First-principles data

According to HSE06 hybrid DFT, an O vacancy near the interface of Al2O3 on As-terminated GaAs(001) (2.2 Å into the amorphous Al2O3 from interface 1, the upper As-terminated (001) face of GaAs against Al2O3, at a site bonded to 4 Al) (remark: one site in one model; shallow levels aren't counted; a nearby site is lower; a lower state of another sort isn't counted; includes a wider rearrangement of the stack; a lower structure may be missing) has a stable charge state at the VBM of GaAs of 2 e and a charge state with the lowest formation energy for EF at the CBM of GaAs of 0.00 e.